DFT results

compound & system & functional & remark & result \\
\hline
Rh(acac)(CO)2 adsorbed on Rh(111) precovered with 7.6 CO per nm² & 1.57 nm² cell, acac: acetylacetonate & optB88-vdW//rev-vdW-DF2 & the same calculation in rev-vdW-DF2 missed its lab check on clean surfaces & adsorption energy (negative if bound) -2.55 eV; change in adsorption energy from the clean surface (positive if weaker) 0.73 eV \\
adsorbed MoOCl$_3$ on Mo(110) with preadsorbed CO at 10.7 per nm² & slab area 1.12 × 10⁻¹⁴ cm² per cell & r2SCAN+rVV10//rev-vdW-DF2 & the same calculation in rev-vdW-DF2 missed its lab check on clean surfaces; an adsorbed state may be short-lived; it may split as it lands & adsorption energy (negative if bound) -1.44 eV; change in adsorption energy from the clean surface (positive if weaker) 4.37 eV \\
Si2H6 adsorbed on Ni/Si-terminated NiSi(111) precovered with 1.9 Me-amd per nm² & 1.54 nm² cell, Me-amd: N,N'-dimethylacetamidinate & optB88-vdW//rev-vdW-DF2 & the same calculation in rev-vdW-DF2 missed its lab check on clean surfaces; an adsorbed state may be short-lived; the search may have missed a lower arrangement of the layer & adsorption energy (negative if bound) -0.60 eV \\
Al(CH3)3 adsorbed on Al-terminated RuAl(100) precovered with 1.9 dmbd per nm² & 1.61 nm² cell, dmbd: 2,3-dimethylbutadiene & r2SCAN+rVV10//rev-vdW-DF2 & the same calculation in rev-vdW-DF2 missed its lab check on clean surfaces & adsorption energy (negative if bound) -1.30 eV \\
cyclo[C(CH$_3$)(SiH$_3$)CHCHCHCH]/HfSi(210) (Si termination, b < c < a) & - & optB88-vdW//rev-vdW-DF2 & the same calculation in rev-vdW-DF2 missed its lab check & adsorption energy (negative if bound) -1.93 eV; formation energy (against CH4(g), SiH4(g) and H2(g)) 4.65 eV \\
O$_2$ on Si-terminated tetragonal WSi$_2$(112) with 12.9 preadsorbed O atoms per nm² & slab area 1.24 × 10⁻¹⁴ cm² per cell & RPBE//rev-vdW-DF2 & the same calculation in rev-vdW-DF2 missed its lab check on clean surfaces; the surface itself rearranges; the layer rearranges into a higher form than its reference, and a lower one may exist; it may split as it lands; may include a further rebuilding of the surface & adsorption energy (negative if bound) -1.93 eV \\
AlH(CH$_3$)I adsorbed on Al/Cu-terminated η2-CuAl(001) (axes b < c < a) & - & optB88-vdW//rev-vdW-DF2 & the same calculation in rev-vdW-DF2 missed its lab check & adsorption energy (negative if bound) -2.24 eV; formation energy (against Al(s), CH4(g), HI(g) and H2(g)) -2.34 eV \\
CH$_3$CH$_2$CH$_3$ surface species on a NiAl(100) slab with aluminum termination & - & optB88-vdW//rev-vdW-DF2 & the same calculation in rev-vdW-DF2 missed its lab check & adsorption energy (negative if bound) -0.33 eV; formation energy (against CH4(g) and H2(g)) 1.00 eV \\
NO on the clean wurtzite ZnO(10$\bar{1}$0) surface & molecularly adsorbed at 0.75 per nm² & RPBE-D3//r2SCAN+rVV10 & not checked against measurements & adsorption energy (negative if bound) -0.49 eV \\
chd adsorbed on Ru(0001) precovered with 1.3 cod per nm² & 1.59 nm² cell, chd: 1,3-cyclohexadiene, cod: 1,5-cyclooctadiene & RPBE//rev-vdW-DF2 & the same calculation in rev-vdW-DF2 missed its lab check on clean surfaces; an adsorbed state may be short-lived & adsorption energy (negative if bound) -0.26 eV \\
N$_2$ on the clean rutile TiO$_2$(110) surface & molecularly adsorbed at 0.87 per nm² & r2SCAN+rVV10 & depends on the slab's thickness & adsorption energy (negative if bound) -0.38 eV \\
SiCl4 adsorbed on Si-terminated CoSi2(111) precovered with 9.0 Cl per nm² & 1.12 nm² cell & rev-vdW-DF2 & this method missed its lab check on clean surfaces; the surface itself rearranges; may include a further rebuilding of the surface & adsorption energy (negative if bound) -0.33 eV; change in adsorption energy from the clean surface (positive if weaker) 0.07 eV \\
Al(dmap)Cl2 adsorbed on Al/Cu-terminated θ-CuAl2(101) & dmap: 1-dimethylamino-2-propoxide & RPBE//rev-vdW-DF2 & the same calculation in rev-vdW-DF2 missed its lab check & adsorption energy (negative if bound) -0.29 eV; formation energy (against Al(s), CH4(g), H2O(g), NH3(g), HCl(g) and H2(g)) 1.81 eV \\
MeOH adsorbed on bare amorphous HfO2 & molecularly adsorbed at 0.84 per nm² & RPBE-D3//r2SCAN+rVV10 & not checked against measurements; one small patch, and a learned potential made the glass; at best metastable, as a reacted form is lower in r2SCAN+rVV10 & adsorption energy (negative if bound) -1.48 eV \\
CO adsorbed on fluorinated bixbyite Y$_2$O$_3$(111) with 9.3 F per nm² & molecularly adsorbed at 0.52 per nm² & r2SCAN+rVV10 & not checked against measurements; one of several forms of this termination & adsorption energy (negative if bound) -0.39 eV \\
dicobalt hexacarbonyl tert-butylacetylene adsorbed on clean Pt(111) & molecularly adsorbed at 0.94 per nm² & r2SCAN+rVV10 & this method missed its lab check; the program warned about an electronic state; partly dissociated, with a bond stretched by over 18%; at best metastable, as a reacted form is lower in r2SCAN+rVV10 & adsorption energy (negative if bound) -5.72 eV \\
PtCl2(CO)2 adsorbed on Si-terminated PtSi(011) (axes b < a < c) precovered with 15.8 Si per nm² & 1.58 nm² cell & r2SCAN+rVV10//rev-vdW-DF2 & the same calculation in rev-vdW-DF2 missed its lab check on clean surfaces; the surface itself rearranges; an adsorbed state may be short-lived; the search may have missed a lower arrangement of the layer & adsorption energy (negative if bound) -1.38 eV \\
Ir(C2H4)2(acac) adsorbed on Ir(111) precovered with 2.5 acac per nm² & 1.61 nm² cell, acac: acetylacetonate & r2SCAN+rVV10//rev-vdW-DF2 & the same calculation in rev-vdW-DF2 missed its lab check on clean surfaces & adsorption energy (negative if bound) -1.09 eV \\
Si2Cl6 adsorbed on Si-terminated TaSi2(10-12) precovered with 7.9 Cl per nm² & 1.53 nm² cell & RPBE//rev-vdW-DF2 & the same calculation in rev-vdW-DF2 missed its lab check on clean surfaces; the surface itself rearranges; the layer rearranges into a lower form than its reference; an adsorbed state may be short-lived; may include a further rebuilding of the surface & adsorption energy (negative if bound) 0.25 eV; change in adsorption energy from the clean surface (positive if weaker) -0.17 eV \\
pyridine adsorbed on α-cristobalite SiO2(101) with 4.9 Si-H per nm² & molecularly adsorbed at 0.61 per nm² & HSE06-D3//r2SCAN+rVV10 & not checked against measurements & adsorption energy (negative if bound) -0.41 eV \\
Mo(CO)6 adsorbed on bare In0.5Ga0.5As(110) & coverage 0.69 per nm², intact & ωB97M-V//r2SCAN+rVV10 & the same calculation in r2SCAN+rVV10 missed its lab check; the alloy is an ordered stand-in & adsorption energy (negative if bound) -0.67 eV \\